DFT results

Fe diffusion in fcc Cu (bulk)
functional: r²SCAN
remark: this method missed its lab check
energy difference between substitutional Fe and the most stable state of Fe there: 0.00 eV
energy of the Fe_Cu–V_Cu pair relative to the most stable Fe state there: 1.14 eV